crystal  space group  system  method  result
VIrGa  I4mm  -  MACE-MPA-0 (machine-learned potential)  G<sub>H</sub> 84.90 GPa; Hill-averaged Young's modulus 220.2 GPa; second-order elastic constant C<sub>11</sub> 331.1 GPa; second-order elastic constant C<sub>12</sub> 135.7 GPa; second-order elastic constant C<sub>13</sub> 125.1 GPa; second-order elastic constant C<sub>33</sub> 224.8 GPa
monoclinic CdSn<sub>2</sub>Te<sub>2</sub>Se  C2, no. 5  -  LDA  computed energy gap 0.00 eV
trigonal ordered ZnSe<sub>0.75</sub>Te<sub>0.25</sub>  P3m1, no. 156  -  HSE06  computed smallest valence-to-conduction band gap at the same k-point 1.526 eV
Zr3S4Te2  P-3m1  +1% biaxial strain in the (0001) plane  LDA  average volume per atom 23.7 Å3/atom